DFT results

Calculations on Er2TeS (R-3m) with PET-OMat-S (machine-learned potential) yield a formation energy of -1.60 eV/atom.
Calculations on In4AlP3As2 (Imm2) with LDA (remark: doubtful: it includes the strain energy of another functional's geometry) yield a formation energy of -0.28 eV/atom.
Calculations on Sn3Ge (I-42d) (in the unit cell of Sn3Pb) with r2SCAN yield a density of states within about 0.2 eV of the Fermi level of 0.521 states/eV per atom.
Calculations on Ag3AlGa2S6 (P31c) (+2.4% strain along the [11-20] axis, no transverse cell relaxation) with r2SCAN yield a hole mass (harmonic mean over directions) of 0.676 m_e, an energy relative to the unstrained cell of 3.211 meV/atom and a uniaxial stress, positive in tension of 2.142 GPa.
With PET-OMat-S (machine-learned potential), we obtain for La4NiPdN4 (Cmmm) ((001) plane strained biaxially by +3.6%) an energy relative to the unstrained cell of 27.58 meV/atom and a mean in-plane stress, positive in tension of 6.625 GPa.
With r2SCAN, we obtain for BaCuO2 (P4/nmm) a formation energy of -1.80 eV/atom.
With MACE-MPA-0 (machine-learned potential), we obtain for RbAg2AuS2 (C2/m) (C2/m ordered phase, 33% dissimilar pairs) a volume of 31.2 Å³/atom.
Calculations on SrHfFe4Ge4 (C2/m) with LDA yield a density of states within about 0.2 eV of the Fermi level of 0.711 states/eV per atom, a spin polarisation near the Fermi level of -6.29 % and a largest spin moment on one atom of 1.741 μB.